PBE predicts that Hg3Sb in Pmmm (at a pressure of 8 GPa) has a density of states within about 0.2 eV of the Fermi level of 0.430 states/eV per atom and a mean Fermi velocity of 9.542 10⁵ m/s.

PBEsol+D3 predicts that SiC (silicon carbide) in P6_3/mmc has a density of states within about 0.2 eV of the Fermi level of 0.119 states/eV per atom.